| Formula | Space group | System | Method | Remark | Result |
|---|---|---|---|---|---|
| α-quartz SiO2 | P3221 | As on Si's site next to interstitial H, net spin 1 μB at charge +1 and 0 μB at charge 0, in a metastable form at charge 0 | HSE06 + one-dimensional multiphonon theory | one charge is never the lowest (negative U); depends on where the coupling is taken; such values missed their lab check badly, and real capture can be far faster | direct multiphonon capture cross-section at 300 K (hole capture at charge 0) 6.8e-16 cm²; direct multiphonon capture cross-section at 150 K (hole capture at charge 0) 6.5e-16 cm²; direct multiphonon capture cross-section at 450 K (hole capture at charge 0) 7.7e-16 cm²; direct multiphonon capture coefficient at 300 K (hole capture at charge 0) 3.8e-09 cm³/s; activation energy of the capture cross-section near 300 K (hole capture at charge 0) 0.01 eV |
| Cu<sub>2</sub>O(100) with bridging OH at an areal density of 5.6/nm², standing in for copper's native oxide | - | reaction Ru(EtCp)2 → C14H17Ru* + H* (by C-H scission, and then H2O leaves to the gas; Ru(EtCp)2 = bis(ethylcyclopentadienyl)ruthenium) at a full inhibitor layer of ethanol (bound by EtOH + OH* → C2H5O* + H2O; 5.6 per nm²), less one molecule per cell,, supercell area 1.43 nm², p<sub>gas</sub> = 10 Pa | transition-state theory on optB88-vdW//r²SCAN+rVV10 | not checked against measurements; from a constrained structure, not a true saddle; the highest top is that of the by-product's leaving; with estimated vibrations | Arrhenius activation energy of the reaction from the adsorbed state (250 °C) 1.80 eV; log10 of the rate constant of the reaction from the adsorbed state in s⁻¹ (250 °C) -3.3; log10 of the reaction probability per collision (250 °C) -14.0 |
| first transition state in the aqueous cleavage of the Si-O bond of SiH3-OH by H3PO4 | - | 3 further explicit waters, etchant at 1 mol/L, associative path; at this point: Si-O forms and 2 H transfers | ωB97M-V/SMD//B3LYP-D4 | - | Si-O Wiberg bond order (bond to the leaving group) 0.52; intrinsic atomic orbital charge on the central Si 0.99 e; intrinsic atomic orbital charge on the leaving O -0.89 e; Si-O Wiberg bond order (forming bond) 0.33 |
| gaseous Si(NSi2H6) | - | name: (disilylamido)silicon | binary-encounter-Bethe (BEB) theory on Hartree-Fock orbitals with an ωB97M-V threshold | not checked against measurements | electron-impact ionization rate coefficient (Maxwellian electrons, kT = 2 eV) 1.2e-15 m³/s; electron-impact ionization rate coefficient (Maxwellian electrons, kT = 3 eV) 5.9e-15 m³/s; electron-impact ionization rate coefficient (Maxwellian electrons, kT = 5 eV) 2.7e-14 m³/s; electron-impact ionization rate coefficient (Maxwellian electrons, kT = 10 eV) 1.2e-13 m³/s |
| aqueous oxidation of the Si-P bond of SiH2(OH)-PH2 (a cluster model of phosphorus-doped silicon) by H2O2 | - | 1 M etchant, +3 explicit H2O, multi-step oxidation | DLPNO-CCSD(T)/CBS//B3LYP-D4 plus ωB97M-V/SMD solvation | this method missed its lab check; leaves out a competing branch in which the oxidant splits | Gibbs energy barrier at 25 °C (largest rise from the reactants or any minimum reached first) 96.5 kJ/mol; log10 of the Eyring rate per bond in s⁻¹ (25 °C, 1 mol/L of etchant) -4.1 |
| zinc-blende GaAs | F-43m | Mg on Ga's site, charge -1, atom: As with 3 Ga at 2.42 Å and 1 Mg at 2.54 Å, 2.5 Å from the defect | HSE06 ΔSCF on r²SCAN geometries | such values missed their lab check; one k-point can split like atoms by about 0.3 eV | core-level As 3d binding-energy shift (relative to the perfect crystal) -0.67 eV |
| AlCl3 on the clean W-terminated WC(0001) surface | - | coverage 1.14 per nm², intact | r²SCAN+rVV10 | this method missed its lab check; at best metastable, as a reacted form is lower in r2SCAN+rVV10 | adsorption energy (against half a free Al2Cl6 molecule) -1.91 eV |
| an O vacancy with added 2 H near the interface of amorphous Al2O3 on bixbyite In2O3(001) | - | 0.1 Å into the amorphous Al2O3 from interface 1 | hybrid DFT (HSE06) | one site in one model; a nearby site is lower; a lower state of another sort isn't counted; a lower structure may be missing; the passivant doesn't stay bonded at the defect; its depth differs with its charge; not checked against measurements | binding energy (positive if bound) relative to 2 free H atoms (charge +2 before and after) 5.44 eV |
| bare, unpassivated NiSi(010) (space group No. 62, Pnma setting, b shortest) | - | surface Ni atom (bonded to 6 Si, and to Mo of the adsorbate; 1.3 Å below the adsorbate-free surface's top heavy atom) beside intact adsorbed MoO2Cl2, at a coverage of 0.89/nm² | RPBE ΔSCF on r²SCAN+rVV10 geometries | its lab check passed, but had no case like this; the thin slab distorts; the surface is metastable, as it has a lower form | core-level Ni 2p3/2 binding-energy shift (relative to the substrate's own line) -0.20 eV |
| gas-phase ion-pair formation e⁻ + Hf(EtCp) → Hf⁺ + EtCp⁻ + e⁻ | - | - | r²SCAN-D4//ωB97X-D3(BJ) | not checked against measurements; an atom's spin-orbit lowering may be too small | thermochemical threshold energy at 0 K 9.17 eV |
| reaction LuO(g) → Lu(g) + O(g) | - | - | PBE0-D3(BJ)//ωB97X-D3(BJ) | not checked against measurements; includes a large, rough spin-orbit shift; an atom's spin-orbit lowering may be too small | bond dissociation energy at 0 K 6.71 eV |
| amorphous indium gallium zinc oxide with an atomic ratio of In:Ga:Zn = 4:2:3 | - | O atom (bonded to 3 In and 1 Zn at 2.02 to 2.20 Å), defect-free, melt-quenched sample 1 | DFT (r2SCAN) | such values missed their lab check; a learned potential made the glass; the sign means little, as η is near 1 | quadrupole coupling C_Q of ¹⁷O 2.86 MHz; field-gradient asymmetry η 0.97 |